A (101) slab of Sc-Pt-In compound Sc3Pt2In (P4/mmm, No. 123) (9.4 Å film) was studied in HISS (remark: doubtful: it includes the strain energy of another functional's geometry), where its surface energy σ equals 1.59 J/m².
A (100) slab of Au-Cu compound AuCu5 (Cmmm, No. 65) (3.7 Å film) was studied in PBEsol, where its surface energy σ equals 1.68 J/m².